HSE06+D3 predicts that antimonselite (Sb2Se3) (uniaxial ε_[001] = +2%, ε⊥ = 0) has a mean nearest-neighbor separation of 2.616 angstrom, a minimum distance from Sb to its nearest neighbors of 2.578 angstrom and a largest Sb–ligand distance in the first coordination shell of 2.962 angstrom.
r2SCAN gives CuCa2Sr (P4mm) an average volume per atom of 34 Å^3/atom.
HSE06 gives Fr2Tl2I3Br (Pm) a calculated bandgap of 3.6 eV.
MACE-MPA-0 (machine-learned potential) gives PdCa2O4 (Cmmm) (remark: without LO-TO splitting) an ω_max(Γ) of 485 cm^-1.